Simulation summary

- NbMn2Al (Fm-3m): DFT-PBEsol mean density of states in a window of roughly ±0.2 eV centred on E_F 0.763 states/eV per atom, Fermi-surface average of v_F 2.341 10⁵ m/s, spin polarization near E_F -92.94 %, maximum atom-resolved spin moment 1.141 Bohr magnetons